DFT results

With PBE, we obtain for Pt2Mg (Fd-3m) (fixed NaPt2 cell) a mean nearest-neighbour distance of 2.833 Å and a mean distance d_avg of the 16 nearest atoms from the Mg site of 3.176 Å. With PBE, we obtain for Bi2AsPO8 (C2) (on the lattice of Au2AsPO8) a mean nearest-neighbour distance of 1.733 Å and a mean distance d_avg of the 4 nearest atoms from the Bi site of 2.276 Å. Calculations on GaBi (P4/mmm) (on the lattice of GaSb) with PBE yield a mean nearest-neighbour distance of 3.256 Å and a mean distance d_avg of the 12 nearest atoms from the Bi site of 3.259 Å. With PBEsol, we obtain for ZnCdSSe (P3m1) (under biaxial strain of -3% in the (0001) plane, other dimensions fixed) a mean nearest-neighbour distance of 2.411 Å, a d_min(Zn–first shell) of 2.295 Å and a longest Zn–neighbour distance in the first coordination sphere of 2.397 Å. With PBEsol, we obtain for SnCuAg2 (Pmm2) (+4.5% [001]/[100] shear strain) a mean nearest-neighbour distance of 2.782 Å, a d_min(Cu–first shell) of 2.748 Å and a longest Cu–neighbour distance in the first coordination sphere of 2.949 Å. With PBE, we obtain for Ga3Li (Pm-3m) (on the lattice of Ga3Ge) a mean nearest-neighbour distance of 3.005 Å and a mean distance d_avg of the 12 nearest atoms from the Li site of 3.005 Å. With PBE, we obtain for ordered In1.5Ga0.5O3 (R3) (+1.12% [0001]/[11-20] shear strain) a mean nearest-neighbour distance of 2.076 Å, a d_min(O–first shell) of 1.992 Å and a longest O–neighbour distance in the first coordination sphere of 2.326 Å. Calculations on a free-standing 2D crystal of SnS with PBEsol yield a mean nearest-neighbour distance of 2.556 Å, a distance between the outermost atomic planes of 2.844 Å, a lattice parameter a of 4.035 Å, a lattice parameter b of 4.086 Å and a mean distance d_avg of the 3 nearest atoms from the Sn site of 2.701 Å. With rev-vdW-DF2, we obtain for GeBi2Sb2Te7 (P3m1) (+0.75% shear strain between [1-100] and [0001]) a mean nearest-neighbour distance of 3.050 Å, a d_min(Ge–first shell) of 2.999 Å and a longest Ge–neighbour distance in the first coordination sphere of 3.018 Å. Calculations on ordered Hg0.5Zn0.5Se (R-3m) (fixed PbZnSe2 cell) with PBEsol yield a mean nearest-neighbour distance of 2.793 Å and a mean distance d_avg of the 6 nearest atoms from the Hg site of 2.954 Å. Calculations on a sheet of FeS (+1.5% uniaxial strain in its plane, at right angles to a shortest lattice vector, other dimensions held) with PBEsol yield a mean nearest-neighbour distance of 2.156 Å, a distance between the outermost atomic planes of 2.414 Å, a d_min(S–first shell) of 2.156 Å and a longest S–neighbour distance in the first coordination sphere of 2.163 Å. With LDA, we obtain for ordered RuGe0.25Si0.75 (R3) (fixed Co4GeSi3 cell) a mean nearest-neighbour distance of 2.286 Å and a mean distance d_avg of the 13 nearest atoms from the Ru site of 2.520 Å. With PBE, we obtain for HgSe (P3_221) a mean nearest-neighbour distance of 2.530 Å, a unit-cell edge length c of 9.972 Å and a mean distance d_avg of the 2 nearest atoms from the Se site of 2.530 Å. With PBEsol, we obtain for MoTaHfSi6 (P2) (under biaxial strain of +3.6% in the (100) plane, other dimensions fixed) a mean nearest-neighbour distance of 2.631 Å, a d_min(Hf–first shell) of 2.715 Å and a longest Hf–neighbour distance in the first coordination sphere of 2.905 Å. Calculations on TiBa2Si2O8 (P4bm) (under biaxial strain of -2.25% in the (100) plane, other dimensions fixed) with LDA yield a mean nearest-neighbour distance of 1.767 Å, a d_min(Si–first shell) of 1.581 Å and a longest Si–neighbour distance in the first coordination sphere of 1.643 Å. With PBE, we obtain for HfSiO4 (F-43m) (-2.4% biaxial strain in the (001) plane, other dimensions held) a mean nearest-neighbour distance of 1.658 Å, a d_min(Hf–first shell) of 1.905 Å and a longest Hf–neighbour distance in the first coordination sphere of 1.905 Å. Calculations on GaTlSeTe (Fmmm) (+1.6% strain along the [100] axis, no transverse cell relaxation) with PBEsol yield a mean nearest-neighbour distance of 2.733 Å, a d_min(Se–first shell) of 2.461 Å and a longest Se–neighbour distance in the first coordination sphere of 2.461 Å. With PBE+D3(BJ), we obtain for PtVS2Se2 (P3m1) (fixed SnPtS2Se2 cell) a mean nearest-neighbour distance of 2.471 Å and a mean distance d_avg of the 6 nearest atoms from the V site of 2.513 Å. With PBE, we obtain for VTaSe5 (Pm) (fixed TaNbSe5 cell) a mean nearest-neighbour distance of 2.495 Å and a mean distance d_avg of the 6 nearest atoms from the V site of 2.570 Å. With PBE, we obtain for GaRb3P2 (C2/c) (fixed K3GaP2 cell) a mean nearest-neighbour distance of 2.742 Å and a mean first-shell distance at the Rb site of 3.353 Å. With PBEsol, we obtain for ordered SnSe0.5Te0.5 (R-3m) (fixed Ge2SeTe cell) a mean nearest-neighbour distance of 2.833 Å and a mean distance d_avg of the 6 nearest atoms from the Sn site of 2.869 Å. Calculations on ZrK4CO6 (C2) (fixed K4TiCO6 cell) with PBEsol yield a mean nearest-neighbour distance of 1.917 Å and a mean distance d_avg of the 3 nearest atoms from the Zr site of 1.937 Å. Calculations on MoO2 (Fm-3m) (fixed RhO2 cell) with PBEsol yield a mean nearest-neighbour distance of 2.098 Å and a mean distance d_avg of the 8 nearest atoms from the Mo site of 2.098 Å. With r2SCAN, we obtain for tetragonal β-Bi2O3 a mean nearest-neighbour distance of 2.120 Å, a lattice parameter a of 7.851 Å, a unit-cell edge length c of 5.626 Å and a d_min(Bi–any atom) of 2.114 Å. Experimentally, it has a = 7.741, c = 5.634 Å (β, metastable phase).